DFT results

According to DD-PBE0 on HSE06 geometries, the W$_{Hf}$-Mg$_{Hf}$ associate in HfZrO$_4$ (hafnium zirconium oxide) (space group Pc) (polar orthorhombic phase, Hf and Zr in alternate (001) planes, charge -1, spin 1/2, about C1 symmetry, nucleus: Zr with 7 O at 2.02 to 2.26 Å, 3.44 Å from the atom with the most spin) (remark: hardly checked against measurements for such a metal; the isotropic part is numerically unsure by about 3 MHz; the isotropic part lacks core polarization) has an isotropic ⁹¹Zr hyperfine coupling a of -14.5 MHz.
According to r2SCAN on HSE06 geometries, the N$_{O}$-N$_{O}$ associate in zircon (ZrSiO$_4$) (charge -1, spin 1/2, about C1 symmetry, nucleus: Zr with 7 O at 2.12 to 2.35 Å and 1 N at 2.19 Å, 4.77 Å from the atom with the most spin) (remark: this charge is never the stable one; the isotropic part is numerically unsure by about 3 MHz; the isotropic part lacks core polarization; in a test radical the isotropic part was over 25% off the all-electron value) has an isotropic ⁹¹Zr hyperfine coupling a of -11.7 MHz.
According to r2SCAN on HSE06 geometries, the V$_{O}$-Sc$_{Zr}$ associate in monoclinic ZrO$_2$ (space group P2$_1$/c) (charge 0, spin 1/2, on the O site with 3 Zr at a mean 2.09 Å, about C1 symmetry, nucleus: Zr with 6 O at 2.04 to 2.26 Å, with the most spin) (remark: hardly checked against measurements for such a metal; much of the isotropic part may be the PAW potential's error; the isotropic part is numerically unsure by about 3 MHz; the orbital term is left out, and may be large; the isotropic part lacks core polarization; in a test radical the isotropic part was over 25% off the all-electron value) has an isotropic ⁹¹Zr hyperfine coupling a of -84.7 MHz.
According to r2SCAN on HSE06 geometries, the N$_{i}$-Zr$_{Al}$ associate in wurtzite AlN (charge -1, spin 1/2, about C1 symmetry, nucleus: Zr with 5 N at 2.04 to 2.13 Å, part of the defect, 2.04 Å from the atom with the most spin) (remark: this charge is never the stable one; the isotropic part is numerically unsure by about 3 MHz; the isotropic part lacks core polarization; in a test radical the isotropic part was over 25% off the all-electron value) has an isotropic ⁹¹Zr hyperfine coupling a of 19.3 MHz.